Q: What does r²SCAN+rVV10 give for P63/mmc SrAgP(10-12) covered by Fm-3m aluminum(100) (remark: this method failed a lab check: work of separation)?
A: The work per unit area to separate the interface into two free surfaces is 1.39 J/m2.

Task: estimate the r²SCAN+rVV10 result for Fd-3m bismuth iridate (111) covered by P63/mmc magnesium(0001).
Answer: work per unit area to separate the interface into two free surfaces 3.03 J/m2, smallest cross-interface atomic separation 1.93 angstrom and work function of Mg minus that of Bi2Ir2O7 -1.89 eV

Q: What does r²SCAN+rVV10 give for Fd-3m germanium(110) covered by I-42d silver indium sulfide (110)?
A: The work per unit area to separate the interface into two free surfaces is 1.60 J/m2, the smallest cross-interface atomic separation is 2.31 angstrom and the interface dipole is 0.264 eV.

Task: estimate the r²SCAN+rVV10 result for P212121 arsenic pentoxide (101) covered by Fm-3m silver(111) (remark: this method failed a lab check: work of separation).
Answer: work per unit area to separate the interface into two free surfaces 1.04 J/m2

Task: estimate the r²SCAN+rVV10 result for Fm-3m BaO(100) on F-43m BN(100).
Answer: work per unit area to separate the interface into two free surfaces 2.36 J/m2, smallest cross-interface atomic separation 1.39 angstrom and interface dipole -3.31 eV

Task: estimate the r²SCAN+rVV10 result for Mo(110) on YAlO3(100) (orthorhombic perovskite structure) (remark: this method failed a lab check: a work of adhesion's change between two substrates).
Answer: reversible work per unit area to separate the interface into two free surfaces 1.80 J/m2, work of adhesion W_ad (at most 2γ_metal) 1.80 J/m2 and equilibrium wetting angle θ_eq 118 degrees

Task: estimate the r²SCAN+rVV10 result for Pm-3m potassium magnesium fluoride (100) covered by Fm-3m sodium chloride (100).
Answer: work per unit area to separate the interface into two free surfaces 0.776 J/m2, smallest cross-interface atomic separation 2.49 angstrom and interface dipole 0.332 eV

Q: What does r²SCAN+rVV10 give for Pnma MoO3(100) on R-3m SnSb2Te4(0001)?
A: The work per unit area to separate the interface into two free surfaces is 0.359 J/m2, the smallest cross-interface atomic separation is 3.16 angstrom and the interface dipole is 2.12 eV.

Task: estimate the r²SCAN+rVV10 result for P4/nmm CaHI(001) on Pna21 ZnCl2(010).
Answer: work per unit area to separate the interface into two free surfaces 0.142 J/m2, smallest cross-interface atomic separation 3.65 angstrom and interface dipole -0.102 eV

Q: What does r²SCAN+rVV10 give for Pnma calcium stannate (010) covered by Fm-3m silver(100) (remark: this method failed a lab check: work of separation)?
A: The work per unit area to separate the interface into two free surfaces is 1.25 J/m2.

Task: estimate the r²SCAN+rVV10 result for I4/mmm TiGa3(112) covered by I4/mmm indium(110), fit 2.
Answer: work per unit area to separate the interface into two free surfaces 1.38 J/m2, smallest cross-interface atomic separation 2.92 angstrom and work function of In minus that of TiGa3 -0.154 eV

Q: What does r²SCAN+rVV10 give for I4/mmm diplatinum silicide (101) covered by P4/mmm platinum manganese (110)?
A: The work per unit area to separate the interface into two free surfaces is 2.96 J/m2, the smallest cross-interface atomic separation is 2.49 angstrom and the work function of MnPt minus that of Pt2Si is -0.380 eV.